First-principles data

HSE predicts that Au3Mg (I4/mmm) has an electronic DOS in a window of about ±0.2 eV centered on the Fermi energy of 0.246 states/eV per atom, an average Fermi velocity of 13.98 10⁵ m/s, a GH of 31.63 GPa, a VRH Young's modulus of 87.20 GPa, an elastic stiffness coefficient c11 of 144.4 GPa and an elastic stiffness coefficient c12 of 98.55 GPa.